DFT results

* Sn3CdO4 (P4mm): r²SCAN+rVV10 ρ 6.595 g/cm3, mean nearest-neighbour distance 2.194 Å, unit-cell parameter a 3.818 Å, cell parameter along the c axis 18.40 Å, average Cd-site bond length (4 nearest neighbors) 2.225 Å
* Sn3Ir4FeLa2 (P-4m2): GGA-PBEsol ρ 11.80 g/cm3, mean nearest-neighbour distance 2.737 Å, unit-cell parameter a 4.329 Å, cell parameter along the c axis 10.95 Å, mean first-shell distance ⟨R⟩ for the Sn site 2.602 Å
* PdPbS (Pca21): r²SCAN ρ 9.194 g/cm3, mean nearest-neighbour distance 2.533 Å, unit-cell parameter a 6.339 Å, lattice constant b 6.194 Å, cell parameter along the c axis 6.360 Å, average Pb-site bond length (4 nearest neighbors) 2.742 Å
* Sb7AlN4P4 (P3m1): r²SCAN ρ 4.391 g/cm3, mean nearest-neighbour distance 2.316 Å, unit-cell parameter a 3.775 Å, cell parameter along the c axis 32.45 Å, mean first-shell distance ⟨R⟩ for the Sb site 2.388 Å
* C12H18Cd2Cl4N6Te2 (P-1): r²SCAN+D3(BJ) ρ 2.554 g/cm3, mean nearest-neighbour distance 1.361 Å, unit-cell parameter a 7.710 Å, lattice constant b 8.813 Å, cell parameter along the c axis 8.873 Å, mean first-shell distance ⟨R⟩ for the Te site 2.084 Å
* ZnMgSe2 (Cm): HSE ρ 4.160 g/cm3, mean nearest-neighbour distance 2.496 Å
* AgAsF4 (Pmn21): GGA-PBEsol ρ 5.592 g/cm3, mean nearest-neighbour distance 2.072 Å, unit-cell parameter a 3.402 Å, cell parameter along the c axis 7.438 Å, average As-site bond length (9 nearest neighbors) 2.371 Å
* NaLuRhSb (P4222): r²SCAN ρ 8.390 g/cm3, mean nearest-neighbour distance 2.895 Å, unit-cell parameter a 7.368 Å, cell parameter along the c axis 6.164 Å
* TaV2TiSi4 (Pmm2): GGA-PBEsol ρ 6.561 g/cm3, mean nearest-neighbour distance 2.558 Å, unit-cell parameter a 2.984 Å, lattice constant b 7.968 Å, cell parameter along the c axis 4.715 Å, average V-site bond length (12 nearest neighbors) 2.706 Å
* Sn2MoZrS8 (C2/m): r²SCAN ρ 4.051 g/cm3, mean nearest-neighbour distance 2.490 Å, unit-cell parameter a 12.62 Å, lattice constant b 7.413 Å, cell parameter along the c axis 7.130 Å, β (conventional cell) 123.1 °
* Mo2NbZrN4 (P-3m1): r²SCAN ρ 8.408 g/cm3, mean nearest-neighbour distance 2.172 Å, unit-cell parameter a 2.978 Å, cell parameter along the c axis 22.22 Å, average Zr-site bond length (6 nearest neighbors) 2.297 Å
* Ir3Ge4 (R-3m): r²SCAN ρ 12.33 g/cm3, mean nearest-neighbour distance 2.484 Å, unit-cell parameter a 3.857 Å, cell parameter along the c axis 27.21 Å, mean first-shell distance ⟨R⟩ for the Ge site 2.604 Å